DFT results

| formula | symmetry | case | method | remark | workfunction [eV] |
|---|---|---|---|---|---|
| Hf₂NbCN₂(110) surface | I4mm | 11.2 Å thick | HSEsol | - | 2.8 |
| Ta6V7 | R-3m | (10-11) surface, 12.8 Å film | r2SCAN+SOC | - | 4.1 |
| V₃N₂(0001) surface | R3̄c | 4.7 Å thick | HSE06 | - | 5.4 |
| ScS(112̄0) surface | P6₃/mmc | 9.0 Å thick | PBEsol | - | 3.0 |
| LaPdAg₂In₄(101̄0) surface | R3̄m | 4.0 Å thick | PBEsol | - | 4.0 |
| PdAu₃In₂(100) surface | C2/m | 17.8 Å thick | BEEF-vdW | - | 4.6 |
| Sc3PtGa2Al3 | P-62m | (10-10) surface, 17.3 Å film | v2-sregTM | - | 3.8 |
| Ca₂AgGaN(001) surface | P2₁/m | 14.7 Å thick | HSE12s | - | 2.5 |
| Nb₃MoAl₂C₂(112̄0) surface | P3m1 | 6.1 Å thick | r2SCAN+SOC | - | 3.6 |
| CaRhBi | Pnma | (110) surface, 7.9 Å film | PBEsol | - | 3.6 |
| HfTi₂N(100) surface | Cmmm | 6.8 Å thick | r2SCAN+SOC | - | 4.2 |
| Sc3NiAl5 | P-62m | (10-10) surface, 11.6 Å film | LDA | - | 3.8 |
| TaWS₂Se₂ | - | 2D slab | r2SCAN | doubtful | 5.9 |
| MgSc₄AgZn₂(112̄0) surface | R3̄m | 11.9 Å thick | PBEsol | - | 3.9 |
| MoVS3Se | - | I substituting for S (site 2 of 3) in a sheet, 8.33% I | r2SCAN+SOC | doubtful | 6.0 |
| NbCoP(100) surface | Pnma | 12.1 Å thick | r2SCAN | - | 4.7 |
| Sr₂RhGa(112̄0) surface | R3m | 10.7 Å thick | r2SCAN+D3(BJ) | - | 2.9 |
| MgTeMoO₆ | - | vanadium replacing Mo in a sheet, on 1 of 4 sublattice sites | BEEF-vdW | doubtful | 8.1 |
| Zr₂V₃Ir(101̄0) surface | P6₃/mmc | 8.9 Å thick | r2SCAN+SOC | - | 3.6 |
| Ti₅Mn₄Cu(110) surface | P4/mmm | 8.4 Å thick | r2SCAN | doubtful | 4.3 |
| TiRh₈ | - | (110) slab, t_film ≈ 11 Å, surface ∥ parent {100}_cubic, outermost Rh → Pt | HISS | - | 5.3 |
| ordered Zr₀.₅Ti₀.₅C(112̄0) surface | R3̄m | 6.4 Å thick | r2SCAN | - | 3.3 |
| CaCuSn(101̄0) surface | P6̄2m | 6.4 Å thick | HSE06 | - | 2.9 |
| YbNi₄As₂(001) surface | P4₂/mnm | 7.4 Å thick | PBEsol | - | 4.3 |
| Au₂Al(100) surface | Pnma | 10.2 Å thick | SOGGA | - | 4.6 |
| CaMgSc₂Zn₄(101̄0) surface | R3̄m | 4.1 Å thick | HSE06 | - | 3.2 |
| Co₂AgCu(100) surface | I4/mmm | 5.3 Å thick | HISS | doubtful | 4.1 |
| Ti₃CuZn₂(110) surface | P4/mmm | 5.9 Å thick | HSE06 | - | 3.8 |
| Ag₆Cu(112̄0) surface | R3̄ | 11.2 Å thick | r2SCAN+SOC | - | 4.2 |
| NbNiSi(001) surface | Pnma | 10.5 Å thick | r2SCAN | - | 4.1 |
| Mn₂Pd₆Ag(100) surface | C2/m | 8.2 Å thick | HSE06 | not the ground state | 4.3 |
| ScInAl | - | (112̄0) slab, ~14 Å thick, outermost Al replaced by Ga | optB88-vdW | - | 4.4 |